LiIn5Se8 in F-43m, No. 216 | r2SCAN+rVV10 | magnetic moment per atom 0.0 μB per atom
Sr5Nb2O10 in P21 | r2SCAN+rVV10 | magnetic moment per atom 0.0 μB per atom
Sc2ZrNi2CuSn3 in Imm2, No. 44 | r2SCAN | magnetic moment per atom 0.0 μB per atom
Mg2Au3TaO6 in C2/m, No. 12 | HSE06 | magnetic moment per atom 0.0 μB per atom
HfTi4N5 in R-3m, No. 166 | r2SCAN | magnetic moment per atom 0.0 μB per atom
Cs2PdSi5Se4S8 in I4/mcm, No. 140 | r2SCAN | magnetic moment per atom 0.0 μB per atom
BaZn3Al2 in Cmmm, No. 65 | r2SCAN | magnetic moment per atom 0.0 μB per atom
CdIn4As4Te in I-4, No. 82 | r2SCAN+rVV10 | magnetic moment per atom 0.0 μB per atom
CeOsSi in P4/nmm, No. 129 | r2SCAN (remark: the magnetic order is undecided) | magnetic moment per atom 0.0 μB per atom
LaZnAsO in R-3m, No. 166 | HSE06 | magnetic moment per atom 0.0 μB per atom
Mg5Sn2Se3I8 in P-3m1, No. 164 | r2SCAN+rVV10 | magnetic moment per atom 0.0 μB per atom
Hf2Zr6C5O4 in C2/m, No. 12 | r2SCAN | magnetic moment per atom 0.0 μB per atom
KGe2TaO7 in P-31c, No. 163 | r2SCAN | magnetic moment per atom 0.0 μB per atom
Fe7Cu6Si3 in P4/mmm | r2SCAN (remark: the magnetic order is undecided) | magnetic moment per atom 0.0 μB per atom
YThHfN3 in P3m1 | r2SCAN | magnetic moment per atom 0.0 μB per atom
Y2Zr4O11 in Cm | r2SCAN | magnetic moment per atom 0.0 μB per atom